Computed values

When PbSnBi₂ (space group P3m1) is calculated with DFT (LDA) (remark: doubtful), the avg. Fermi velocity vF is 5.729 10⁵ m/s.
When lithium aluminum telluride (space group Amm2) is calculated with PBE+D3, the avg. Fermi velocity vF is 6.132 10⁵ m/s.